First-principles data

LAK on r2SCAN geometries run on low-density a-InGaZnO4 (ρ = 4.75 g/cm³), Zn atom (bonded to 4 O; 2.59 Å from the defect) at interstitial H (charge +1; as a hydroxyl; nearest metals Ga at 2.4 Å, Zn at 2.6 Å, Ga at 3.2 Å, In at 3.2 Å and Ga at 3.4 Å) (remark: such values missed their lab check; a learned potential made the glass; includes a lasting rearrangement of the glass) finished: ⁶⁷Zn NQCC (C_Q) = 16.1 MHz